Calculated properties

[CHGNet 0.3.0 (machine-learned potential)] N2 Nb1 Ti1 (P4/mmm, tetragonal), (110) biaxial strain, ε = +0.8%: elastic strain energy = 1.051 meV per atom, ⟨σ_∥⟩ (tension positive) = 2.137 GPa
[PBE] Ge1 Hf1 O8 Si1 Zr1 (I-4, tetragonal), uniaxial [100] strain of +2.25% (remark: doubtful): effective mass of electrons = 1.53 m₀
[PBE0@PBE] ordered In0.5Ga0.5Se, two-dimensional structure, biaxial in-plane strain ε = +1.5%: calculated direct band gap = 2.693 eV
[PBEsol] Hf1 Mo1 N2 (P-6m2, hexagonal), (0001) biaxial strain, ε = -2%: out-of-plane strain ε_⊥ for the (0001) orientation = 2.004 %